First-principles data

Within PBEsol, Cs1 Li3 S12 Ta4 (Im-3) is found to have an imaginary refractive index (193 nm) of 1.053. CaMoO4 (P4/nbm) was studied in PBEsol (remark: doubtful: two programs disagree under PBEsol), where its imaginary refractive index (193 nm) equals 0.885.